H4SnN2F2 [C2/m], sheet, 2 layers
functional: r2SCAN+D3(BJ)
CBM effective mass: 0.42 mₑ

MoS2, neutral sulfur vacancy in a sheet, in-plane strain εxx = εyy = +1.5%, 36 atoms per cell
functional: GFN1-xTB (tight binding)
calculated max. energy gap near EF: 1.135 eV
calculated HOMO-LUMO energy gap ΔEHL: 1.135 eV

2H-WS2 [P6_3/mmc], sulfur-site arsenic, +2.4% (0001) epitaxial strain, dopant fraction 1/16
functional: PBE+D3(BJ)
unit-cell edge length a: 3.229 Å
cell length c: 11.96 Å
average distance from the impurity site to the 3 nearest atoms: 2.542 Å
change in cell volume per atom: -0.747 %

Ga3Al5Te2Se3S3 [P3m1]
functional: HSE06@PBE
calculated E_gap: 1.18 eV

Mg5Se2Te3 [C2/m], neutral magnesium vacancy (site 3 of 3), calculated in a cell of 40 atoms
functional: DFT-r2SCAN
remark: doubtful: the moment doesn't fit the electron count, so bands are partly filled on this k-mesh
total spin magnetic moment of the cell: 0.777 Bohr magnetons
largest atomic spin magnetic moment: 0.075 Bohr magnetons

SnPb2S2Se [P3m1]
functional: DFT-PBE
lowest optical-branch frequency at the BZ center (negative for an imaginary mode): 23.74 cm-1

Mg4S3Te [Pm], tellurium-site bromine (site 2 of 2), 1 out of 4
functional: DFT-PBEsol
substitutional energy: 0.45 eV

Zr2N [P4_2/mnm], nitrogen-site selenium, 1 out of 8
functional: LAK
N(E) within ~0.4 eV of EF: 0.407 states/eV per atom

(110) tetragonal MoSi2 surface, slab thickness = 4.6 Å
functional: AM05
vacuum work function: 4.11 eV
expt.: MoSi2 (I4/mmm): work function = 4.5 eV

GeSi3 [C2/m]
functional: DFT (LDA)
unit-cell edge length a: 12.79 Å
unit cell dimension b: 3.864 Å
cell length c: 6.683 Å
cell angle beta (conventional cell): 100.0 degrees

(010) GaInAsP surface [Pmc2_1], slab thickness = 14.3 Å
functional: HSE06@PBE
calculated lowest direct band-gap energy E_dir: 1.304 eV

In2Te5 [Cmc21]
functional: PET-MAD-S 1.6+D3(BJ) (machine-learned potential)
bulk modulus: 19 GPa

PdCoGe2 [Pmn2_1]
functional: DFT-PBEsol
unit-cell edge length a: 3.402 Å
unit cell dimension b: 5.498 Å
cell length c: 6.099 Å
crystal density: 9.043 g cm⁻³
avg. NN distance rNN: 2.381 Å
separation of the closest pair of atoms: 2.376 Å

TaC [P3m1]
functional: WC
N(E) within ~0.4 eV of EF: 0.434 states/eV per atom

AlZr3HfScN2 [P3m1]
functional: SevenNet-l3i5 (machine-learned potential)
volume: 17.0 Å³/atom

PtPdCs4C4 [P-3m1]
functional: DFT-PBEsol
calculated max. energy gap near EF: 1.454 eV
calculated HOMO-LUMO energy gap ΔEHL: 1.454 eV

CuPt [P4mm]
functional: DFT (LDA)
unit-cell edge length a: 2.716 Å
cell length c: 10.45 Å
crystal density: 16.72 g cm⁻³
avg. NN distance rNN: 2.538 Å
separation of the closest pair of atoms: 2.435 Å
expt.: CuPt (rhombohedral mineral, R-3m): density = 15.63 g/cm³ (calculated from X-ray cell)

Ga3InSe4 [P3m1], gallium-site tin (site 3 of 3), 8.33% Sn doping
functional: PBE+D3(BJ)
remark: doubtful
total spin magnetic moment of the cell: 0.209 Bohr magnetons
largest atomic spin magnetic moment: 0.026 Bohr magnetons

Al3GaIn2N6 [Cm], neutral gallium-on-indium antisite defect (site 1 of 2), calculated in a cell of 36 atoms
functional: DFT-PBEsol
average outward breathing displacement of the defect's nearest neighbours: -0.153 Å
greatest distance moved by any host atom: 0.159 Å

In3Al2GaSe6, sheet
functional: DFT-r2SCAN
remark: doubtful
CBM depth below vacuum: 4.24 eV

AlScN2 [R-3m], aluminum-site tin, 1 out of 7
functional: DFT-PBEsol
unit-cell edge length a: 3.054 Å
cell length c: 14.89 Å
average distance from the impurity site to the 6 nearest atoms: 2.166 Å
change in cell volume per atom: 2.706 %

VTi2HfO8 [Cmm2], neutral oxygen vacancy (site 4 of 4), calculated in a cell of 24 atoms
functional: DFT-r2SCAN
average outward breathing displacement of the defect's nearest neighbours: 0.341 Å
greatest distance moved by any host atom: 0.406 Å

L12 Pt3Ti
functional: DFT (LDA)
average vF: 2.747 10⁵ m/s

AgNa3O2 [R-3c]
functional: DFT-PBE
remark: doubtful
harmonic mean of the directional hole effective masses: 2.749 mₑ